Simulation summary

## HfPt2O6 in P-31m, No. 162
r2SCAN+U results
total magnetic moment per atom: 0.00 Bohr magnetons per atom

## NaVWO6 in Cc
DFT (r2SCAN) results
total magnetic moment per atom: 0.00 Bohr magnetons per atom

## ScNb5C6 in P4/mmm
DFT (r2SCAN) results
total magnetic moment per atom: 0.00 Bohr magnetons per atom

## Sr2B3C12PN3 in P321
DFT (r2SCAN) results
total magnetic moment per atom: 0.00 Bohr magnetons per atom